Simulation summary

* ruthenium metal (P6<sub>3</sub>/mmc, no. 194), (0001) cleavage with O occupying interstitial sites on the fracture plane, O at the cleaved surface after relaxation, O areal density 3.95 nm⁻², i.e. 1 per 4 in-plane primitive cells, uncharged cell, interlayer spacing 2.13 Å at the cut: r2SCAN work function φ (of the face with O) 5.23 eV